First-principles data

When the neutral point defect Va(Pb) (site 3 of 4) in Pb8S4SeTe3 (space group P-1) (32-atom cell, chemical potentials of the pure elements) is calculated with AM05 (remark: doubtful: it includes the strain energy of another functional's geometry), the energy of formation is 2.34 eV.